Calculated properties

YErFe2O6 (Pmc21) was studied in PBE+U, where its heat of formation equals -2.9 eV per atom.
luzonite-type InGa3P4 (P-43m) was studied in DFT-PBE, where its heat of formation equals -0.4 eV per atom.
Within DFT-PBEsol, ordered K2Te0.75Se0.25 (Pm-3m, no. 221) (remark: doubtful: it includes the strain energy of another functional's geometry) is found to have a heat of formation of -1.0 eV per atom.
Within DFT-PBEsol, Pb3LaTa3O12 (lead lanthanum tantalum oxide) (R3m, no. 160) is found to have a heat of formation of -2.5 eV per atom.
ordered Ca0.5Ba0.5SnO3 (P4/mmm, no. 123) was studied in DFT-PBEsol (remark: doubtful: it includes the strain energy of another functional's geometry), where its heat of formation equals -2.2 eV per atom.
Within DFT-PBE, HfSiC2 (P3m1) is found to have a heat of formation of -0.1 eV per atom.
Within DFT-PBE, NbPI (P-6m2) (remark: doubtful: it includes the strain energy of another functional's geometry) is found to have a heat of formation of -0.2 eV per atom.
Within PBE+D3(BJ), ordered Sb2S1.5Te1.5 (P2/m, no. 10) is found to have a heat of formation of -0.2 eV per atom.
Within PBE+D3(BJ), Ta2WMoSe8 (P3m1) is found to have a heat of formation of -0.7 eV per atom.
Within DFT-PBEsol, La3BiAl2O9 (P4/mmm) is found to have a heat of formation of -2.7 eV per atom.
Within DFT (LDA), Ca2ZrSnO6 (Fm-3m) is found to have a heat of formation of -3.0 eV per atom.
YN (yttrium nitride) (F-43m, no. 216) was studied in PET-MAD-S 1.6 (machine-learned potential), where its heat of formation equals -1.7 eV per atom. In experiments on YN (fcc, Fm-3m), the formation enthalpy is -71.5 kcal/mol, or -1.55 eV/atom (298 K).
ordered Ge0.125Si0.875C (P3m1, no. 156) was studied in DFT-PBE (remark: doubtful: it includes the strain energy of another functional's geometry), where its heat of formation equals -0.2 eV per atom.
An ultrathin sheet of ZrSnS4 (zirconium tin sulfide) was studied in DFT-PBE, where its heat of formation equals -0.9 eV per atom.
ordered Mg0.375Zn0.625Te (Pm, no. 6) was studied in DFT-PBEsol, where its heat of formation equals -0.5 eV per atom.
Ti3C2Si MAX phase was studied in WC (remark: doubtful: it includes the strain energy of another functional's geometry), where its heat of formation equals -1.0 eV per atom.
ordered Cd0.75Hg0.25Se (Pm, no. 6) was studied in DFT-PBEsol, where its heat of formation equals -0.5 eV per atom.
HfWO4 (hafnium tungsten oxide) (P4/mmm, no. 123) was studied in DFT-PBE, where its heat of formation equals -2.4 eV per atom.
Within SevenNet-l3i5 (machine-learned potential), SiNiGe (P63/mmc, no. 194) is found to have a heat of formation of 0.2 eV per atom.
Zn4SSeTe2 (Pm) was studied in DFT-PBE, where its heat of formation equals -0.6 eV per atom.
HfTaNbC3 (I4mm) was studied in DFT-PBEsol, where its heat of formation equals -0.8 eV per atom.
Within DFT-PBE, B2NP (P-4m2) is found to have a heat of formation of -0.3 eV per atom.
NaCdNiF6 (sodium cadmium nickel fluoride) (P-31c, no. 163) was studied in PBE+U, where its heat of formation equals -2.4 eV per atom.
Within DFT (LDA), Ta6C5 (tantalum carbide) (C2/m, no. 12) (remark: doubtful: it includes the strain energy of another functional's geometry) is found to have a heat of formation of -0.7 eV per atom.